Computed values

Formula & Space group & Functional & Remark & Result \\
\hline
CdF3 & Im-3 & PBE & - & net magnetic moment μ 0.0 Bohr magnetons per atom \\
Mg3SbN & Pm-3m & PBE & - & mass density 4.13 g/cc; formation energy ΔE$_{cp}$ relative to the most competing phases -50 meV per atom; cohesive energy 3.10 eV/atom \\
Li2C2O4 & P-1 & G0W0 with the Bethe-Salpeter equation (from r²SCAN) & estimated for the indirect exciton, with the direct one at 4.39 eV & computed G0W0+BSE optical gap 4.13 eV \\
SCl2 & P212121 & r²SCAN+D4 & - & net magnetic moment μ 0.0 Bohr magnetons per atom \\